Calculated properties

With r²SCAN+rVV10, we obtain for the (10-10) surface plane of hexagonal As1 Hf2 Ni1 P1 (space group P6₃/mmc, hexagonal) (6.5 Å thick) a workfunction of 4.03 eV. Calculations on the (10-10) surface plane of trigonal Ag1 Cu2 Pd3 (space group P-3m1, trigonal) (9.4 Å thick) with DFT (r2SCAN) (remark: doubtful) yield a workfunction of 4.75 eV. With DFT-PBEsol, we obtain for the (001) surface of V11Ir (space group Immm) (12.5 Å film) a workfunction of 4.83 eV. Calculations on the (11-20) surface plane of rhombohedral Cu2 In1 Ir1 Sc4 (space group R-3m, rhombohedral) (7.0 Å thick) with DFT-PBEsol yield a workfunction of 3.78 eV. With r²SCAN+SOC, we obtain for the (001) surface plane of filled β-Mn-type Mo₃Pd₂N (5.1 Å thick) a workfunction of 4.38 eV. With HSEsol, we obtain for the (110) surface plane of tetragonal Pt1 Ru1 (space group P4/nmm, tetragonal) (3.8 Å thick) a workfunction of 5.47 eV. With optPBE-vdW, we obtain for a (110) surface slab of Ag1 Mg2 Y1 (thickness ≈ 7 Å, In substituted for the outermost Mg) a workfunction of 3.95 eV. With WC, we obtain for a sheet of Cu2MoCl6 a workfunction of 5.75 eV. Calculations on the (100) surface plane of tetragonal Ge1 V1 Y1 (space group P4/nmm, tetragonal) (7.7 Å thick) with DFT-PBEsol yield a workfunction of 3.62 eV. Calculations on a (001) surface slab of Ca1 In2 Ni1 (with a thickness of about 8 Å) with AM05 yield a workfunction of 3.60 eV. Calculations on a (001) surface slab of Pd1 Rh4 (approximately 14 Å thick, {110} in cubic notation) with optB88-vdW yield a workfunction of 4.83 eV. Calculations on the (311) surface plane of Pt (7.1 Å thick) with hybrid DFT (HSE06) yield a workfunction of 5.70 eV. When Pt (Fm-3m) is measured, the work function is 5.3 eV (electrode metal). Calculations on the (100) surface plane of monoclinic Co1 Ni1 Ru1 (space group C2/m, monoclinic) (10.5 Å thick) with hybrid DFT (HSE06) (remark: doubtful) yield a workfunction of 3.78 eV. Calculations on the (10-10) surface plane of hexagonal Al3 Cu1 Hf3 Ir2 (space group P-62m, hexagonal) (6.2 Å thick) with DFT-PBEsol yield a workfunction of 4.23 eV. Calculations on the (100) surface plane of orthorhombic Cu1 Ir2 Mg3 (space group Cmmm, orthorhombic) (8.6 Å thick) with DFT (LDA) yield a workfunction of 3.64 eV. Calculations on the (010) surface plane of orthorhombic Mg1 Sc3 Zn1 (space group Cmcm, orthorhombic) (9.5 Å thick) with hybrid DFT (HSE06) yield a workfunction of 3.30 eV.